First-principles data

## copper diselenide [Pnnm], (010) surface, d_slab = 9.2 Å
DFT-PBEsol results
avg. NN distance rNN: 2.412 angstrom
separation of the film's two opposite outermost atomic planes: 7.705 angstrom
shortest interatomic distance d_min: 2.387 angstrom

## Ni2TlS2 [I4/mmm], (101) surface, d_slab = 7.1 Å
DFT-r2SCAN results
avg. NN distance rNN: 2.300 angstrom
separation of the film's two opposite outermost atomic planes: 6.264 angstrom
shortest interatomic distance d_min: 2.093 angstrom

## RhPb2 [I4/mcm], (101) surface, d_slab = 6.6 Å
DFT-PBEsol results
avg. NN distance rNN: 2.744 angstrom
separation of the film's two opposite outermost atomic planes: 5.009 angstrom
shortest interatomic distance d_min: 2.680 angstrom

## molybdenum monocarbide [P63/mmc], (10-10) surface, d_slab = 10.1 Å
DFT-PBE results
avg. NN distance rNN: 2.148 angstrom
separation of the film's two opposite outermost atomic planes: 8.689 angstrom
shortest interatomic distance d_min: 2.086 angstrom

## 15R-zinc monosulfide, (11-20) surface, d_slab = 5.7 Å
DFT-PBEsol results
avg. NN distance rNN: 2.262 angstrom
separation of the film's two opposite outermost atomic planes: 4.071 angstrom
shortest interatomic distance d_min: 2.233 angstrom

## TiTaGe2Si2 [C2], (100) surface, 6.4 Å film
DFT-r2SCAN results
avg. NN distance rNN: 2.565 angstrom
separation of the film's two opposite outermost atomic planes: 4.750 angstrom
shortest interatomic distance d_min: 2.506 angstrom

## RuRh [R-3m], (11-20) surface, d_slab = 8.0 Å
DFT-PBEsol results
avg. NN distance rNN: 2.544 angstrom
separation of the film's two opposite outermost atomic planes: 6.501 angstrom
shortest interatomic distance d_min: 2.508 angstrom

## MgSn3O4 [I4mm], ultrathin sheet, 2-layer
PBE+D3(BJ) results
avg. NN distance rNN: 2.086 angstrom
distance between the outermost atomic planes: 6.892 angstrom
average layer-to-layer distance: 4.588 angstrom